Simulation summary

LiGaSnO4 (Imma) was studied in r2SCAN shifted to the HSE06 gap, where its refractive index at long wavelengths equals 1.83, its electronic permittivity equals 3.33, its refractive index at 589 nm equals 1.85, its birefringence at long wavelengths equals 0.025, its birefringence at 589 nm equals 0.026 and its Abbe number equals 44.

Cs2PbV2O7 (R-3m) was studied in r²SCAN, where its energy above hull equals 27 meV/atom, its cohesive energy equals 5.12 eV/atom, its density equals 4.32 g/cm³ and its formation energy with spin-orbit coupling equals -2.304 eV/atom.

Within r2SCAN+rVV10, KLiPb2Br6 (R3) is found to have an electron mass (in the ab plane) of 1.1 m_e and an electron mass (along c) of 0.79 m_e.

ScPdSn2 (I4/mmm) was studied in r²SCAN, where its permittivity at 633 nm (ε1) equals -13 and its permittivity at 633 nm (ε2) equals 24.

Within r²SCAN, RhRuTaO6 (P42nm) is found to have an energy above hull of 25 meV/atom, a cohesive energy of 5.92 eV/atom, a density of 8.08 g/cm³ and a formation energy with spin-orbit coupling of -1.837 eV/atom.

Within r²SCAN, Ti2NbMo3 (Cmmm) is found to have a permittivity at 633 nm (ε1) of -2.5 and a permittivity at 633 nm (ε2) of 18.

Within r2SCAN+SOC, Na4OsO5 (I4) (remark: may be wrong, to judge by measurements) is found to have a magnetic anisotropy constant of -51.1 MJ/m³, a magnetic anisotropy energy of -38 meV per magnetic atom and a spin magnetisation of 0.19 T.

Within r²SCAN, ZrIr2Pd (P4/mmm) is found to have an interband ε2 (0.5 eV) of 22, an interband ε2 (0.75 eV) of 54, an interband ε2 (1 eV) of 39, an interband ε2 (1.25 eV) of 25, an interband ε2 (1.5 eV) of 25 and an interband ε2 (2 eV) of 20.